Formula & Space group & System & Theory & Remark & Formation energy per atom [eV atom⁻¹] & experiment \\
\hline
La$_3$Pt$_2$Ge$_2$ & Immm, No. 71 & - & DFT (PBEsol) & - & -0.97 & - \\
FeCo$_2$Pt$_5$ & Cm, No. 8 & - & PET-OMat-S (machine-learned potential) & - & -0.14 & - \\
NdZnIn$_3$ & I4mm, No. 107 & - & r2SCAN meta-GGA & doubtful: it includes the strain energy of another functional's geometry & -0.42 & - \\
Ti$_2$Rh$_2$Co$_2$ZnAl & P$\bar{4}$m2, No. 115 & - & SevenNet-0 (machine-learned potential) & - & -0.71 & - \\
calcium thiosilicate & P2$_1$/m, No. 11 & - & TM & doubtful: it includes the strain energy of another functional's geometry & -1.64 & - \\
ZrWGe & P4/nmm, No. 129 & - & DFT-LDA & doubtful: it includes the strain energy of another functional's geometry & -0.49 & - \\
VCu$_7$ & Fm$\bar{3}$m, No. 225 & - & vdW-DF2 & doubtful: it includes the strain energy of another functional's geometry & 0.19 & - \\
TiCoAgAl & I$\bar{4}$m2, No. 119 & - & HSE06 hybrid DFT & - & 0.16 & - \\
lutetium disilicide & I4$_1$/amd, No. 141 & - & r2SCAN meta-GGA & - & -0.45 & - \\
Hg3S2Se & P-4m2 & - & MACE-MPA-0 (machine-learned potential) & - & -0.16 & - \\
WIrCo$_2$ & Cmcm, No. 63 & - & PET-OMat-S (machine-learned potential) & - & -0.21 & - \\
ThSF2 & Pmmn & - & HSE06 hybrid DFT & doubtful: it includes the strain energy of another functional's geometry & -3.53 & - \\
Bi3AsTe6 & R3m & - & SCAN+rVV10 & doubtful: it includes the strain energy of another functional's geometry & -0.09 & - \\
WPt$_4$Ag$_3$ & I4/mmm, No. 139 & - & PET-OMat-S (machine-learned potential) & - & -0.02 & - \\
triclinic Y4N2STeSe & P-1 & P-1 order with 80% unlike pairs & r2SCAN meta-GGA & - & -2.09 & - \\
Ba$_2$Au$_4$CuGe$_3$ & P$\bar{4}$m2, No. 115 & - & DFT-LDA & doubtful: it includes the strain energy of another functional's geometry & -0.49 & - \\
C$_{14}$H$_{18}$Ag$_2$Cl$_4$N$_2$ & C2/m, No. 12 & - & rVV10 & - & -0.21 & - \\
HfZr$_2$PtSe$_8$ & P2/m, No. 10 & - & DFT-LDA & doubtful: it includes the strain energy of another functional's geometry & -1.06 & - \\
MgLu$_2$B$_6$ & P6$_3$/mmc, No. 194 & - & DFT (PBEsol) & - & -0.52 & - \\
NaAgC$_2$N$_2$ & R$\bar{3}$m, No. 166 & - & LAK & doubtful: it includes the strain energy of another functional's geometry & -0.15 & - \\
Rb2AgRuF6 & Fm-3m & - & MS1 & doubtful: it includes the strain energy of another functional's geometry & -2.00 & - \\
Sc3NiGa2Al3 & P-62m & - & DFT (PBEsol) & - & -0.71 & - \\
ScNbZr$_2$Ti$_4$As$_4$ & Amm2, No. 38 & - & r2SCAN meta-GGA & - & -1.03 & - \\
MoAgPt & Cmmm, No. 65 & - & HSE06 hybrid DFT & - & 0.15 & - \\
bismuthinite (bismuth sulfide) & Pnma, No. 62 & - & PET-OMat-S+D3(BJ) (machine-learned potential) & - & -0.50 & formation enthalpy = -143.1 kJ/mol, or -0.2966 eV/atom (orthorhombic, 298 K) \\
Ga$_3$PAs$_2$ & Immm, No. 71 & - & MACE-MPA-0 (machine-learned potential) & - & -0.07 & - \\
TaW2N3 & R32 & - & RPA@r2SCAN & - & -0.47 & - \\
Zn2PN3 & Cmc21 & - & HSE06 hybrid DFT & doubtful: it includes the strain energy of another functional's geometry & -0.52 & - \\
In$_2$GeTe$_4$ & I$\bar{4}$m2, No. 119 & - & DFT-LDA & doubtful: it includes the strain energy of another functional's geometry & -0.09 & - \\
ScPtCuIn & F$\bar{4}$3m, No. 216 & - & HSE06 hybrid DFT & - & -0.79 & - \\
HfTi$_2$Cr$_2$N$_5$ & R3m, No. 160 & - & DFT (PBEsol) & - & -1.34 & - \\
Fe$_5$PdNi$_6$ & Cmmm, No. 65 & - & PET-OMat-S (machine-learned potential) & - & -0.05 & - \\